First-principles data

With r²SCAN, we obtain for a neutral Cu-on-Pt antisite (site 2 of 4) in Pt9Cu2In (P4/mmm) (24-atom cell) an average nearest-neighbor outward relaxation at the defect site of -0.022 angstrom and a largest atomic shift in the host crystal of 0.037 angstrom. Calculations on CoNi₂Al₄ (R-3m, no. 166) with SCAN+rVV10 yield an electronic DOS in a window of about ±0.2 eV centered on the Fermi energy of 0.224 states/eV per atom.